{"formula": "alpha-gallium mononitride", "case": "complex of a Ga monovacancy and substitutional S on the N site, charge -1, spin 1/2, about C1 symmetry, nucleus: Ga with 3 N at 1.92 to 1.94 Å and 1 S at 2.27 Å, 5.27 Å from the atom with the most spin", "xc": "DD-PBE0 on HSE06 geometries", "remark": "the isotropic part lacks core polarization", "⁶⁹Ga isotropic hyperfine coupling [MHz]": 11.2, "⁶⁹Ga anisotropic hyperfine parameter b (A∥ = a + 2b) [MHz]": 2.84}
{"formula": "monoclinic gallia", "case": "substitutional Re on the Ga site, charge +2, spin 1, on the Ga site with 6 O at a mean 2.00 Å, about C1 symmetry, nucleus: Ga with 4 O at 1.81 to 1.92 Å, 3.41 Å from the atom with the most spin", "xc": "HSE06", "remark": "the isotropic part lacks core polarization", "⁶⁹Ga isotropic hyperfine coupling [MHz]": 31.4, "⁶⁹Ga anisotropic hyperfine parameter b (A∥ = a + 2b) [MHz]": 2.12}
{"formula": "zinc blende gallium monophosphide", "sg": "F-43m", "case": "complex of a P monovacancy and substitutional Mg on the Ga site, charge -1, spin 1/2, about Cs symmetry, nucleus: Ga with 4 P at 2.35 to 2.36 Å, 3.95 Å from the atom with the most spin, mean of 2 alike", "xc": "DD-PBE0 on HSE06 geometries", "remark": "the isotropic part lacks core polarization", "⁶⁹Ga isotropic hyperfine coupling [MHz]": 123, "⁶⁹Ga anisotropic hyperfine parameter b (A∥ = a + 2b) [MHz]": 5.98}